We ran rev-vdW-DF2 on the reaction RuO(tmm)* → RuO* + tmm* on Ru(0001) (tmm: trimethylenemethane) (remark: this method missed its lab check) and found that its Ea from the adsorbed reactant is 0.72 eV.

When the dissociation of adsorbed SiI4 into adsorbed SiI3 and I on the Co/Si-terminated CoSi(100) surface is calculated with RPBE//rev-vdW-DF2 (remark: an adsorbate has partly split; further bonds break past the saddle), the Ea from the adsorbed reactant is 0.01 eV.

We ran r2SCAN+rVV10//rev-vdW-DF2 on the dissociation of adsorbed H2O into adsorbed OH and H on the Co/Si-terminated CoSi2(110) surface (remark: the same calculation in rev-vdW-DF2 missed its lab check) and found that its Ea from the adsorbed reactant is 0.59 eV and its TS energy vs. gas-phase reactant is -0.04 eV.

We ran r2SCAN+rVV10//rev-vdW-DF2 on SiF2I* → SiFI* + F* on the Si-terminated NiSi2(111) surface (remark: the same calculation in rev-vdW-DF2 missed its lab check) and found that its Ea from the adsorbed reactant is 1.07 eV.

We ran optB88-vdW//rev-vdW-DF2 on the reaction CH3NH2* → CH3* + NH2* on Si-terminated TiSi(210) (axes b < c < a) (remark: the same calculation in rev-vdW-DF2 missed its lab check) and found that its Ea from the adsorbed reactant is 2.13 eV and its TS energy vs. gas-phase reactant is 0.73 eV.

When Rh(CH3)F5* → RhF5* + CH3* on Rh(111) is calculated with r2SCAN+rVV10//rev-vdW-DF2 (remark: the same calculation in rev-vdW-DF2 missed its lab check; the energy of spin polarization is rev-vdW-DF2's; may be too high, as its change with spin is borrowed; a much lower path may exist; the slab's lower magnetic state isn't used), the Ea from the adsorbed reactant is 1.16 eV.

We ran optB88-vdW//rev-vdW-DF2 on CHCHCHCHCH* dissociation to CHCHCCHCH* + H* on Si-terminated PtSi(011) (cell axes ordered b < a < c) (remark: the same calculation in rev-vdW-DF2 missed its lab check) and found that its Ea from the adsorbed reactant is 0.93 eV.

We ran RPBE//rev-vdW-DF2 on the reaction TiCpCl3* → Ti(cyclo[CCHCHCHCH])Cl3* + H* on Si-terminated C54-TiSi2(111) precovered with 8.8 Cl per nm² (slab cell with a surface area of 1.36 nm²) (remark: the surface itself rearranges; the layer rearranges into a lower form than its reference; the barrier may be too high, as the path starts above the reactants' lowest state; counts from the reactant's rearranged layer; the top may be too high, as its layer is in a higher form than the reactant's; the search may have missed a lower arrangement of the layer; may include a further rebuilding of the surface; the reactant is unbound in this method, so this means little) and found that its Ea from the adsorbed reactant is 3.56 eV.

When the reaction CH* → C* + H* on Si-terminated IrSi(011) (axes b < a < c) is calculated with r2SCAN+rVV10//rev-vdW-DF2 (remark: the same calculation in rev-vdW-DF2 missed its lab check; the surface itself rearranges), the Ea from the adsorbed reactant is 1.43 eV.

We ran rev-vdW-DF2 on the reaction NH2* → NH* + H* on Hf/N-terminated HfN(100) (remark: this method missed its lab check; the program warned about an electronic state) and found that its Ea from the adsorbed reactant is 1.87 eV.

We ran RPBE//rev-vdW-DF2 on the dissociation of adsorbed MoONCl into adsorbed MoON and Cl on Mo/N-terminated β-Mo2N(001) and found that its Ea from the adsorbed reactant is 0.86 eV.

When AlHF2* → AlF2* + H* on the Al-terminated Al3Ti(110) surface is calculated with r2SCAN+rVV10//rev-vdW-DF2 (remark: the same calculation in rev-vdW-DF2 missed its lab check), the Ea from the adsorbed reactant is 0.38 eV and the TS energy vs. gas-phase reactant is -1.75 eV.

When the dissociation of adsorbed CH3CH(CH2)CH3 into adsorbed CH3C(CH2)CH3 and H on the Al/Sc-terminated Al3Sc(111) surface is calculated with optB88-vdW//rev-vdW-DF2 (remark: the same calculation in rev-vdW-DF2 missed its lab check), the Ea from the adsorbed reactant is 0.65 eV.

We ran optB88-vdW//rev-vdW-DF2 on the reaction Al(dmap)Cl* → AlCl* + dmap* on Al/Ni-terminated NiAl(110) (dmap: 1-dimethylamino-2-propoxide) (remark: the same calculation in rev-vdW-DF2 missed its lab check; DFT didn't follow the whole path) and found that its Ea from the adsorbed reactant is 1.19 eV.

When the reaction N2H4* → 2 NH2* on Ir(111) precovered with 1.9 (MeCp) per nm² (slab cell with a surface area of 1.61 nm²) is calculated with RPBE//rev-vdW-DF2, the Ea from the adsorbed reactant is 0.48 eV and the reverse reaction barrier with respect to separately adsorbed products is 1.30 eV.

We ran r2SCAN+rVV10//rev-vdW-DF2 on the reaction NbH3Cp2* → NbH3(cyclo[CCHCHCHCH])(Cp)* + H* on Si-terminated NbSi2(10-12) (remark: the same calculation in rev-vdW-DF2 missed its lab check; the barrier may be far too high, as the path may not begin at the reactant's lowest pose) and found that its Ea from the adsorbed reactant is 0.46 eV and its TS energy vs. gas-phase reactant is -1.18 eV.